GeHf2O8Zr (No. 115) was studied in DFT-PBE, where its calculated E_g (direct) equals 1.059 eV.

An ultrathin sheet of calcium cadmium chloride CaCdCl4 (on the lattice of CaZnCl4) was studied in HSEsol, where its calculated E_g (direct) equals 5.721 eV.

Within DFT-PBE, GeHfO8Zr2 (No. 115) (at 16 GPa) is found to have a calculated E_g (direct) of 1.306 eV.

cubic perovskite caesium calcium bromide (No. 221) was studied in DFT-PBE, where its calculated E_g (direct) equals 4.633 eV.

In2GaPSb2 (Imm2) (+3.6% shear strain between [100] and [001]) was studied in mBJ (remark: doubtful: the gap is so narrow that the bands may be crossed or inverted), where its calculated E_g (direct) equals 0.115 eV.

An ultrathin sheet of Bi2GeTe4 (+2% uniaxial strain along a shortest lattice vector) was studied in DFT-PBEsol, where its calculated E_g (direct) equals 0.999 eV.

ordered Mg0.25Cd0.25Zn0.5S (No. 156) (+1% biaxial strain in the (0001) plane) was studied in HSE06@PBE, where its calculated E_g (direct) equals 2.901 eV.

La3YO6 (P3m1) was studied in PBE0@PBE, where its calculated E_g (direct) equals 6.551 eV.

Within HSE06@PBE, B2MgO6Zr (No. 148) (-0.75% biaxial strain in the (0001) plane) is found to have a calculated E_g (direct) of 6.612 eV.

Within HSE06@PBE, PbSb2O6-type strontium metaantimonate (No. 162) (+3% biaxial strain in the (0001) plane, other dimensions held) is found to have a calculated E_g (direct) of 4.016 eV.

Within DFT-PBEsol, GaP (R-3m) (+1% biaxial strain in the (11-20) plane) is found to have a calculated E_g (direct) of 1.103 eV. When unstrained GaP (phase not stated) is measured, the smallest direct gap is 2.89 eV (4.2 K).

PbY2Ta2O9 (I4/mmm) (at 4 GPa) was studied in hybrid DFT (HSE06), where its calculated E_g (direct) equals 3.922 eV.

Within HSE06@PBE, ClFLi2 (No. 123) (+1.5% uniaxial strain along [100]) is found to have a calculated E_g (direct) of 7.911 eV.

Within DFT-PBEsol, the cesium palladium arsenide Cs2PdAs2 (No. 63) is found to have a calculated E_g (direct) of 0.887 eV.

N2OTi2 (No. 36) (-3% uniaxial strain along [001], other dimensions held) was studied in rVV10, where its calculated E_g (direct) equals 2.212 eV.

Within DFT-PBEsol, GeSi5 (Pmma) (-0.8% uniaxial strain along [010]) is found to have a calculated E_g (direct) of 0.478 eV.